First-principles data

Within MACE-MPA-0+D3(BJ) (machine-learned potential), InGaS2 in R3m is found to have a V/N of 24.2 Å^3/atom.